We ran DFT-PBEsol on Au2ZnSiSe4 (Pmn21) and found that its average volume per atom is 23.2 Å^3/atom.